DFT results

- MgZnO2 in P3m1, P3m1 order with 50% unlike pairs: vdW-DF-C09 (remark: doubtful: it includes the strain energy of another functional's geometry) energy measured from that of the P3m1 ordering with an unlike-pair fraction of 33% -6.252 meV atom⁻¹
- La<sub>3</sub>YO<sub>6</sub> in P3m1, trigonal, -1% uniaxial strain parallel to [1-100]: DFT (PBE) ΔE vs. the undeformed cell 0.234 meV atom⁻¹, uniaxial stress (tension positive) -0.503 GPa
- Ni<sub>2</sub>NH in P-4m2, tetragonal, under 16 GPa: BLYP calculated VBM–CBM gap 0.00 eV
- NaFeSn<sub>2</sub>O<sub>6</sub> in C2/c, monoclinic, (001) in-plane biaxial strain of +0.8%: r2SCAN meta-GGA (remark: not the ground state) maximum site-projected spin moment 4.123 Bohr magnetons, ΔE vs. the undeformed cell 0.490 meV atom⁻¹, mean in-plane stress (negative in compression) 0.846 GPa
- Co<sub>5</sub>Ni in P2/m, monoclinic, (001) in-plane biaxial strain of +0.75%: WC calculated VBM–CBM gap 0.00 eV
- alpha-cadmium diphosphide: PBE+D3(BJ) (remark: doubtful: it includes the strain energy of another functional's geometry) energy relative to the P43212 phase 0.34 meV atom⁻¹
- CdSnSiGeO<sub>7</sub> in P1, triclinic, (001) in-plane biaxial strain of +1%: DFT (PBE) ΔE vs. the undeformed cell 1.444 meV atom⁻¹, mean in-plane stress (negative in compression) 1.953 GPa
- TaSiC<sub>2</sub> in P3m1, trigonal, P3m1 chemical order, 12% hetero-pairs: DFT (PBE) electronic DOS in a window of about ±0.4 eV centered on the Fermi energy 0.237 states/eV per atom, energy measured from that of the P3m1 ordering with an unlike-pair fraction of 25% -46.49 meV atom⁻¹